Calculated properties

Calculations on the reaction Rh(acac)2* → Rh(acac)* + acac* on Al/Rh-terminated RhAl(110) (acac: acetylacetonate) with RPBE//rev-vdW-DF2 (remark: the barrier may be far too high, as the path may not begin at the reactant's lowest pose; the top lies below the separated reactants or products) yield an activation energy (E_a) relative to the adsorbed reactant state of -0.01 eV.
With LDA, we obtain for wurtzite-type Al0.67Sc0.33N containing 2.08 at.% substitutional arsenic on an anion basis (single-domain, fully relaxed Al32Sc16N47As supercell, one special quasi-random structure) (remark: not checked against measurements) an elastic stiffness constant C11 of 302 GPa, an elastic stiffness constant C12 of 156 GPa, an elastic stiffness constant C13 of 134 GPa, an elastic stiffness constant C33 of 199 GPa and an elastic stiffness constant C44 of 97 GPa.